Within r2SCAN+rVV10, the reaction Hf(NMe2)4 → C8H23HfN4* + H* (by C-H scission; Hf(NMe2)4 = tetrakis(dimethylamido)hafnium) at a full inhibitor layer of 1,3-diisopropylimidazol-2-ylidene (bound by IiPr → C9H15N2* + ½ H2; 1.9 per nm²), less one molecule per cell, on bare Ru(0001) surface (1.57 nm² supercell) is found to have a qB(reacting Ru, TS) from Bader charge analysis of 0.06 e, a qB(reacting C, TS) from Bader charge analysis of 0.23 e and a qB(reacting H, TS) from Bader charge analysis of -0.04 e.

Within transition-state theory on optB88-vdW//r2SCAN+rVV10, the reaction Mo(MeCp)(CO)2(NO) → O* + C8H7MoNO2* (Mo(MeCp)(CO)2(NO) = dicarbonyl(methylcyclopentadienyl)(nitrosyl)molybdenum) at a full inhibitor layer of aniline (bound by aniline → C6H6N* + ½ H2; 2.6 per nm²), less one molecule per cell, on bare Mo(110) surface (at a gas pressure of 10 Pa, in a 1.54 nm² simulation cell) (remark: not checked against measurements; with estimated vibrations) is found to have a base-10 logarithm of the per-site net rate in s⁻¹ at 150 °C, assuming no competing reactions of 4.2, a base-10 logarithm of the per-site net rate in s⁻¹ at 250 °C, assuming no competing reactions of 4.2 and a base-10 logarithm of the per-site net rate in s⁻¹ at 350 °C, assuming no competing reactions of 4.1.

Within r2SCAN+rVV10, the reaction MoF6 → MoF5* + F* on bare (110) face of NiAl (0.92 nm² supercell) (remark: not checked against measurements; other bonds change too) is found to have a reaction energy from the separated reactants to the adsorbed products, with the surface annealed of -3.77 eV.

The reaction [C5H9O2]* + HfCl4 → Cl* + [C5H9O2]HfCl3* at a full inhibitor layer of pivalic acid (bound by tBuCOOH → C5H9O2* + ½ H2; 3.4 per nm²) on bare Cu(111) surface (at a gas pressure of 10 Pa, in a 1.48 nm² simulation cell) was studied in transition-state theory on optB88-vdW//r2SCAN+rVV10 (remark: not checked against measurements; from a constrained structure, not a true saddle; the top may be a constrained point on the way into the layer; with estimated vibrations), where its base-10 logarithm of the unimolecular rate constant from the adsorbed state in s⁻¹ at 250 °C equals 5.9 and its log10 of the site-normalized forward reaction rate in s⁻¹ at 250 °C, treating the reaction as irreversible equals -3.1.

The reaction MoCl5 → MoCl4* + Cl* at a full inhibitor layer of FC6H4NH2 (bound by FC6H4NH2 + OH* → C6H5NF* + H2O; 3.6 per nm²), less one molecule per cell, on amorphous Al2O3 with 7.2 OH per 100 Å² of surface (1.11 nm² supercell) was studied in r2SCAN+rVV10 (remark: an unconfirmed saddle; one patch of a glass that a learned potential made; the slab has a lower form), where its TS bond length of the reacting Mo–O pair equals 2.21 Å, its TS bond length of the reacting Cl–Al pair equals 2.24 Å, its TS bond length of the reacting Mo–Cl pair equals 3.22 Å and its TS bond length of the reacting O–Al pair equals 1.90 Å.

Within transition-state theory on r2SCAN+rVV10, tricarbonyl(cycloheptatriene)molybdenum adsorbed on a full inhibitor layer of aniline (bound by aniline → C6H6N* + ½ H2; 2.7 per nm²), less one molecule per cell, on bare W(110) surface (1.48 nm² supercell) (remark: not checked against measurements; with estimated vibrations) is found to have an activation energy for molecular desorption from the Arrhenius equation at 250 °C of 1.65 eV, a log₁₀ of the Arrhenius prefactor for desorption of the intact molecule, in s⁻¹, at 250 °C of 21.6, a base-10 logarithm of the rate constant for desorption of the intact molecule in s⁻¹ at 150 °C of 1.9, a base-10 logarithm of the rate constant for desorption of the intact molecule in s⁻¹ at 250 °C of 5.7 and a base-10 logarithm of the rate constant for desorption of the intact molecule in s⁻¹ at 350 °C of 8.2.

An inhibitor layer of (dimethylamino)trimethylsilane (bound by SiMe3(NMe2) + H* → SiC3H9* + C2H7N) on Si0.5Ge0.5(100), with OH on each dimer's Si and H on its Ge, on alternate sides of the row (1.22 nm² cell, 0.8 molecules per nm²) was studied in r2SCAN+rVV10, where its slab HOMO energy vs. vacuum equals -4.65 eV and its E_LUMO of the slab relative to E_vac equals -3.16 eV.

The reaction Si-H* + MoCl5 → Si-Cl* + MoHCl4 at a full inhibitor layer of (dimethylamino)trimethylsilane (bound by SiMe3(NMe2) + H* → SiC3H9* + C2H7N; 3.4 per nm²), less one molecule per cell, on Si(100)-(2×1), with one OH and one H on each dimer, and every OH on the same side of the row (1.18 nm² cell, gas at 10 Pa) was studied in transition-state theory on HSE06-D3(BJ)//r2SCAN+rVV10 (remark: not checked against measurements; an electron may have moved between the precursor and the surface; an unconfirmed saddle; its electronic state is in doubt; with estimated vibrations), where its activation energy for reaction out of the adsorbed state from the Arrhenius equation at 400 °C equals 1.41 eV and its base-10 logarithm of the unimolecular rate constant from the adsorbed state in s⁻¹ at 400 °C equals 1.7.

The reaction Mo(NMe2)4 → C8H23MoN4* + H* (by C-H scission; Mo(NMe2)4 = tetrakis(dimethylamido)molybdenum) on disordered RuO2 layer on Ru(0001), with 3.8 OH per nm² (a model of ruthenium's native oxide) (1.57 nm² cell) was studied in rev-vdW-DF2//r2SCAN+rVV10 (remark: r2SCAN+rVV10 missed its lab check on barriers; its electronic state is in doubt; one patch of a glass that a learned potential made), where its TS energy relative to separated reactants equals -2.22 eV.

Within HSE06-D3(BJ)//r2SCAN+rVV10, the reaction MoCl5 → MoCl4* + Cl* at a full inhibitor layer of (dimethylamino)trimethylsilane (bound by SiMe3(NMe2) + H* → SiC3H9* + C2H7N; 2.7 per nm²) on amorphous MoO3 with 4.1 OH/nm² (model of the native oxide on Mo) (1.46 nm² supercell) (remark: not checked against measurements; from a constrained structure, not a true saddle; its electronic state is in doubt; may be too low, as electrons probably enter the slab's coarsely sampled conduction band; one patch of a glass that a learned potential made) is found to have a TS energy relative to separated reactants of 0.22 eV, an ETS − EIS, with the adsorbed state as initial state (IS) of 0.57 eV and a TS energy on the inhibited surface relative to that on the uninhibited surface, each at its best site of 0.64 eV.

Within transition-state theory on ωB97M-V//r2SCAN+rVV10, tris(methylcyclopentadienyl)yttrium adsorbed on amorphous SiO2 with 4.1 OH per 100 Å² of surface (at a gas pressure of 10 Pa, in a 1.45 nm² simulation cell) (remark: not checked against measurements; one patch of a glass that a learned potential made; the slab has a lower form) is found to have a log10 of the equilibrium fractional coverage by the intact molecule at 250 °C, ignoring reactions of -1.7.

Within transition-state theory on r2SCAN+rVV10, the reaction [C12H28NSi]* + Ru(EtCp)2 → EtCp* + [C12H28NSi]Ru(EtCp)* (Ru(EtCp)2 = bis(ethylcyclopentadienyl)ruthenium) at a full inhibitor layer of (dimethylamino)dimethyl(octyl)silane (bound by SiMe2(nOct)(NMe2) → SiC12H28N* + ½ H2; 1.1 per nm²) on bare (100) face of TiN (at a gas pressure of 10 Pa, in a 1.78 nm² simulation cell) (remark: not checked against measurements; from a constrained structure, not a true saddle; its electronic state is in doubt; the final products' energy is unknown; with estimated vibrations) is found to have a base-10 logarithm of the per-site net rate in s⁻¹ at 150 °C, assuming no competing reactions of -56.9, a base-10 logarithm of the per-site net rate in s⁻¹ at 250 °C, assuming no competing reactions of -46.2 and a base-10 logarithm of the per-site net rate in s⁻¹ at 350 °C, assuming no competing reactions of -38.9.